Computed values

crystal & case & functional & remark & solution energy (taking up hexagonal Nd2O3 and giving off rutile TiO2) [eV per Nd] & doping-induced change in vacuum-level offset (absolute value) [eV] \\
\hline
freestanding anatase (I41/amd) TiO2 (101) slab with 6 cation layers & 2×1 cell, bare, doped with 2 Nd for Ti and 1 O vacancy per 39 Å² cell, dopants in the middle layers & PBEsol on r²SCAN+rVV10 geometries & not checked against measurements & 0.735 & 0.40 \\